## O1-NiO₂, silicon substituting for oxygen (Si(O)), substitution level 1/18
PBEsol+DMFT results
largest long-lived d-shell local moment in the paramagnetic state: 0.038 μ_B
highest instantaneous on-site magnetic moment of the d electrons: 1.207 μ_B

## Ti4MoC4 [I4/m]
PBEsol+DMFT results
largest long-lived d-shell local moment in the paramagnetic state: 0.163 μ_B
highest instantaneous on-site magnetic moment of the d electrons: 1.749 μ_B
quasiparticle mass renormalization: 1.109

## hexagonal V₄C₂PS [P6̄m2], neutral sulfur vacancy (Vac(S)), calculated in a cell of 32 atoms
PBEsol+DMFT results
largest long-lived d-shell local moment in the paramagnetic state: 0.210 μ_B
highest instantaneous on-site magnetic moment of the d electrons: 1.810 μ_B

## Sc2ZrN3 [P-3m1], Mo substituting for Zr, 1 in 4
PBEsol+DMFT results
largest long-lived d-shell local moment in the paramagnetic state: 0.499 μ_B
highest instantaneous on-site magnetic moment of the d electrons: 1.757 μ_B

## orthorhombic MoVSe₄ [Pmma]
PBEsol+DMFT results
largest long-lived d-shell local moment in the paramagnetic state: 0.379 μ_B
highest instantaneous on-site magnetic moment of the d electrons: 1.844 μ_B
quasiparticle mass renormalization: 1.301

## orthorhombic Fe₂CoNiPt₂ [Amm2]
PBEsol+DMFT results
largest long-lived d-shell local moment in the paramagnetic state: 2.688 μ_B
highest instantaneous on-site magnetic moment of the d electrons: 2.861 μ_B

## tetragonal MnFe₂Pt₂Ni₅ [P4mm], gallium substituting for nickel (Ga(Ni)) (site 5 of 5), with 20% gallium
PBEsol+DMFT results
largest long-lived d-shell local moment in the paramagnetic state: 2.712 μ_B
highest instantaneous on-site magnetic moment of the d electrons: 3.090 μ_B

## hexagonal Ta₂RuAl₃ [P6₃/mmc]
PBEsol+DMFT results
largest long-lived d-shell local moment in the paramagnetic state: 0.116 μ_B
highest instantaneous on-site magnetic moment of the d electrons: 1.454 μ_B
quasiparticle mass renormalization: 1.055

## orthorhombic Mn₂Fe₄CoNi₄Pd [Pmm2]
PBEsol+DMFT results
largest long-lived d-shell local moment in the paramagnetic state: 3.364 μ_B
highest instantaneous on-site magnetic moment of the d electrons: 3.558 μ_B

## trigonal PbCo₂F₆ [P3̄1m], neutral lead on the cobalt site (Pb(Co)), calculated in a cell of 27 atoms
PBEsol+DMFT results
largest long-lived d-shell local moment in the paramagnetic state: 2.922 μ_B
highest instantaneous on-site magnetic moment of the d electrons: 2.935 μ_B

## monoclinic TiSnS₄ [P2₁/c], (001) face, t_film = 6.1 Å
PBEsol+DMFT results
largest long-lived d-shell local moment in the paramagnetic state: 0.019 μ_B
highest instantaneous on-site magnetic moment of the d electrons: 1.467 μ_B

## Fe8Al5ZnGe2 [I4mm], far pair
PBEsol+DMFT results
largest long-lived d-shell local moment in the paramagnetic state: 1.478 μ_B
highest instantaneous on-site magnetic moment of the d electrons: 2.091 μ_B

## hexagonal CoIn [P6/mmm], magnesium substituting for indium (Mg(In)) (site 2 of 2), substitution level 1/18
PBEsol+DMFT results
largest long-lived d-shell local moment in the paramagnetic state: 0.696 μ_B
highest instantaneous on-site magnetic moment of the d electrons: 1.506 μ_B

## tetragonal Mn₃Co₅Ni₂ [P4/mmm], (110) face, t_film = 3.4 Å
PBEsol+DMFT results
remark: not the ground state
largest long-lived d-shell local moment in the paramagnetic state: 3.808 μ_B
highest instantaneous on-site magnetic moment of the d electrons: 3.904 μ_B

## cubic Laves phase GdNi₂, neutral gadolinium vacancy (V(Gd)), calculated in a cell of 24 atoms
PBEsol+DMFT results
largest long-lived d-shell local moment in the paramagnetic state: 0.133 μ_B
highest instantaneous on-site magnetic moment of the d electrons: 1.024 μ_B

## tetragonal CrPd₄Au₄ [I4/mmm], (100) face, t_film = 8.4 Å
PBEsol+DMFT results
remark: not the ground state
largest long-lived d-shell local moment in the paramagnetic state: 4.455 μ_B
highest instantaneous on-site magnetic moment of the d electrons: 4.523 μ_B